{"compound": "bare Si(100), with buckled dimers (p(2×2))", "system": "Si atom (in I2Si; bonded to 2 I, and to Si of the surface) of reacted SiI4 (split into I2Si (on Si) and 2 × I (on Si)), coverage 0.85 per nm²", "method": "PBEsol ΔSCF on r2SCAN+rVV10 geometries", "remark": "its lab check passed, but had no case like this; other products may be lower", "core-level Si 2p3/2 binding energy (from the vacuum level of the adsorbate-free surface, calibrated to one measured line) [eV]": 105.73, "core-level Si 2p3/2 binding-energy shift (relative to the substrate's own line) [eV]": 1.39}
{"compound": "dried amorphous SiO2, with strained, exposed Si and 1.4 free OH per nm²", "system": "surface Si atom (bonded to H and 3 O; 1.5 Å below the adsorbate-free surface's top heavy atom) beside reacted SiH4 (split into SiH3 (on O) and H (on Si)), coverage 0.69 per nm²", "method": "HSE06 ΔSCF on r2SCAN+rVV10 geometries", "remark": "its lab check passed, but had no case like this; one small patch, and a learned potential made the glass; the surface is metastable, as it has a lower form; other products may be lower", "core-level Si 2p3/2 binding energy (from the vacuum level of the adsorbate-free surface, calibrated to one measured line) [eV]": 108.75, "core-level Si 2p3/2 binding-energy shift (relative to the substrate's own line) [eV]": -0.10}